Computed values

Crystal  Case  Functional  Remark  Enthalpy of mixing from the two-dimensional end members Ge2Se3S and Hf2Se3S of the same structure type [meV per atom]
HfGeSe3S  sheet  DFT-PBE  doubtful: the cell and its end members may not have kept one structure  67.64